Simulation summary

* ordered Ga₀.₅Al₀.₅As [No. 156], biaxially strained by -2.4% in the (0001) plane, cell otherwise fixed: GGA-PBEsol mean distance to the nearest neighbour 2.417 Å, shortest distance from Ga to its first shell of neighbours 2.421 Å, longest distance from Ga to its first shell of neighbours 2.444 Å
* Hf1 Ni3 Zr2 [No. 38], +3.6% strain along the [100] axis, no transverse cell relaxation: GGA-PBE mean distance to the nearest neighbour 2.698 Å, shortest distance from Zr to its first shell of neighbours 2.720 Å, longest distance from Zr to its first shell of neighbours 2.784 Å
* wurtzite magnesium oxide [No. 186], +2.25% shear, axes [11̄00] and [112̄0]: GGA-PBEsol mean distance to the nearest neighbour 1.973 Å, shortest distance from O to its first shell of neighbours 1.973 Å, longest distance from O to its first shell of neighbours 1.993 Å
* Al1 O6 Pb2 Ta1 [No. 123], biaxially strained by +1% in the (001) plane, cell otherwise fixed: GGA-PBE mean distance to the nearest neighbour 2.119 Å, shortest distance from Pb to its first shell of neighbours 2.639 Å, longest distance from Pb to its first shell of neighbours 3.017 Å
* Ta1 Te8 W3 [No. 44]: rev-vdW-DF2 mean distance to the nearest neighbour 2.744 Å, lattice constant a 3.574 Å, lattice constant b 27.95 Å, lattice constant c 6.184 Å, mean distance from the Te site to its 3 nearest neighbours 2.754 Å
* cadmium fluoride, 2D sheet, uniaxial ε = +0.8% along the shortest lattice translation: GGA-PBE mean distance to the nearest neighbour 2.271 Å, height between the outermost atoms 1.991 Å, shortest distance from F to its first shell of neighbours 2.271 Å, longest distance from F to its first shell of neighbours 2.283 Å, transverse strain in the plane -0.303 %
* ordered In₀.₅Al₀.₅P₀.₅Sb₀.₅ [No. 25], -3% strain along the [001] axis, no transverse cell relaxation: GGA-PBEsol mean distance to the nearest neighbour 2.497 Å, shortest distance from P to its first shell of neighbours 2.412 Å, longest distance from P to its first shell of neighbours 2.555 Å
* tin monoselenide, 2D sheet, +2% in-plane biaxial strain: GGA-PBEsol mean distance to the nearest neighbour 2.680 Å, height between the outermost atoms 2.690 Å, shortest distance from Sn to its first shell of neighbours 2.680 Å